DFT results

- Be<sub>2</sub>Cd<sub>2</sub>SnPb<sub>3</sub>As<sub>8</sub> (C2): PET-OMAD-S (machine-learned potential) energy of formation 0.0 eV/atom
- ZrCrAlC (P-6m2): DFT (PBEsol) transverse speed of sound in a polycrystal 3.884 km/s, elastic Debye temperature 532.4 K
- AgGaP<sub>2</sub>Se<sub>6</sub> (P-31c), germanium-on-gallium substitution, 1 out of 4: DFT (LDA) (remark: doubtful: it includes the strain energy of another functional's geometry) substitution energy 0.9 eV
- Ti<sub>3</sub>Nb<sub>3</sub>Rh<sub>4</sub>Cu<sub>4</sub>Al<sub>2</sub> (Fmm2): SCAN density of states within about 0.4 eV of the Fermi level 0.728 states/eV per atom
- KMnCl<sub>3</sub> (I4/mcm): PBEsol+DMFT largest lasting moment of a d shell in the paramagnet 4.836 μB, largest instantaneous moment of a d shell 4.852 μB
- Ca<sub>8</sub>Zn<sub>6</sub>CdIn (Cmmm): PET-MAD-S 1.6 (machine-learned potential) (remark: doubtful) energy of mixing from Ca4Zn3In and Ca4Zn3Cd in the I4/mmm structure 0.267 meV/atom
- Ta<sub>2</sub>WMo<sub>2</sub>Si<sub>3</sub> (C2/c): r2SCAN+D3(BJ)+SOC density of states within about 0.4 eV of the Fermi level 0.464 states/eV per atom
- In<sub>2</sub>Ga<sub>2</sub>SnO<sub>8</sub> (C2/m), neutral tin-on-indium antisite defect, supercell of 39 atoms: DFT (r2SCAN) mean outward shift of the defect site's first shell of neighbours -0.059 Å, largest shift of a host atom 0.074 Å
- EuRhSi<sub>3</sub> (I4mm), neutral silicon-site vacancy (4-fold site), 25-atom cell, chemical potentials of the pure elements: DFT (r2SCAN) (remark: doubtful: it includes the strain energy of another functional's geometry) defect formation energy 1.8 eV
- CaScTaIr<sub>2</sub>, (100)-oriented film, ≈9 Å thick, Ir → Ru substitution at the outermost Ir sites: DFT (r2SCAN) density of states within about 0.2 eV of the Fermi level 0.727 states/eV per atom
- MoF<sub>5</sub> (C2/c), neutral argon interstitial, supercell of 36 atoms: PBEsol0 calculated widest gap near the Fermi level 1.585 eV, calculated gap between filled and empty levels 0.712 eV, net spin moment of the cell 6 μB, largest spin moment on one atom 1.130 μB
- ordered Cd<sub>0.2</sub>Zn<sub>0.8</sub>O(1 0 0) (I-4), film thickness 7.3 Å: r2SCAN+D4 electron affinity 4.9 eV
- W<sub>3</sub>P (C2), tellurium-on-phosphorus substitution, 1 out of 8: r2SCAN+SOC (remark: doubtful: it includes the strain energy of another functional's geometry) substitution energy 4.8 eV
- chalcopyrite CuGaS<sub>2</sub>, germanium-on-gallium substitution, 1 out of 8: DFT (PBEsol) substitution energy 1.7 eV
- Zr<sub>2</sub>Ti<sub>2</sub>NbN<sub>5</sub> (R3m): MGGAC density of states within about 0.4 eV of the Fermi level 0.389 states/eV per atom
- Mg<sub>3</sub>PdIn, (001)-oriented film, around 9 Å in thickness, indices relative to the ordered structure's axes: TM calculated band gap 0.0 eV
- Y5Ru2Ga (Fmmm), In substituting for Ga, 1 in 4: DFT (r2SCAN) density of states within about 0.4 eV of the Fermi level 0.717 states/eV per atom
- ε-FeSi-type NiSi, aluminum-on-silicon substitution, 1 out of 16: optB88-vdW (remark: doubtful: it includes the strain energy of another functional's geometry) substitution energy -1.2 eV
- NiCuTe(0 0 1) (P4/nmm), film thickness 11.5 Å: hybrid DFT (HSE06) calculated band gap 0.0 eV
- MgCu<sub>2</sub>SiTe<sub>4</sub> (Pmn2<sub>1</sub>): DFT (PBEsol) hole mass (harmonic mean over directions) 0.285 m_e
- Mg<sub>5</sub>In(10-10) (R32), film thickness 6.3 Å: DFT (r2SCAN) mean distance to the nearest neighbour 3.050 Å, distance between the film's outermost nuclei 4.767 Å, shortest distance between two atoms 3.001 Å
- CaRh<sub>2</sub>Ge<sub>2</sub>(1 0 0) (P4/nmm), film thickness 8.4 Å: DFT (r2SCAN) surface energy 1.2 J/m2
- HSbS<sub>2</sub> (P-1), neutral hydrogen-site vacancy, 32-atom cell, chemical potentials of the pure elements: rVV10 defect formation energy 1.1 eV
- La<sub>8</sub>Ge<sub>3</sub>Se<sub>5</sub> (R-3m), neutral selenium-site vacancy (site 2 of 3), 32-atom cell, chemical potentials of the pure elements: DFT (r2SCAN) defect formation energy 5.4 eV
- Ti<sub>12</sub>Zn<sub>3</sub>Sn (Im-3m): DFT (PBEsol) density of states within about 0.4 eV of the Fermi level 1.150 states/eV per atom, energy of mixing from Ti3Sn and Ti3Zn in the Pm-3m structure -6.163 meV/atom
- CuBS<sub>2</sub> (I-42d), nickel-on-boron substitution, 1 out of 10: DFT (PBEsol) substitution energy 0.7 eV
- PbO (I4/m), neutral oxygen-site vacancy, supercell of 24 atoms: DD-r2SCANH (remark: doubtful) calculated widest gap near the Fermi level 1.381 eV; vs observed: undoped PbO (litharge (α, tetragonal), P4/nmm): band gap = 1.9 eV
- TiGeO<sub>4</sub> (P2/c), antimony-on-titanium substitution, 1 out of 4: DFT (r2SCAN) (remark: doubtful) net spin moment of the cell 0.581 μB, largest spin moment on one atom 0.196 μB
- MoTe2 (P-6m2), sheet, 1 layer: hybrid DFT (HSE06) ionization energy 5.2 eV; vs observed: MoTe2 (P63/mmc): ionisation energy = 4.9 eV ((0001) face, photoemission)
- Ge<sub>2</sub>Bi<sub>2</sub>Se<sub>5</sub> (P-3m1), two-dimensional (2D) nanosheet, 1 ML: rev-vdW-DF2 electron affinity 5.0 eV
- In4S3Se3 (Cm), neutral In vacancy (site 3 of 4), 30-atom cell: DFT (LDA) net spin moment of the cell 1 μB, largest spin moment on one atom 0.444 μB
- Nb<sub>6</sub>SnSe<sub>8</sub> (P-3): PBEsol+DMFT largest lasting moment of a d shell in the paramagnet 0.051 μB, largest instantaneous moment of a d shell 1.664 μB